titanium cobalt zinc antimonide TiCoZnSb2 (Pm, monoclinic) / r2SCAN+rVV10 / V/N: 20.0 Å^3/atom